Simulation summary

MS2 gives a sheet of ZrSeTe (+1% biaxial strain in its plane) a strain energy of 0.723 meV atom⁻¹ and a mean in-plane stress (σ_xx + σ_yy)/2 (negative in compression) of 0.591 N/m.
PBE+D3(BJ) gives GaBP2 in No. 24 a hole effective mass (harmonic mean over directions) of 0.330 m₀.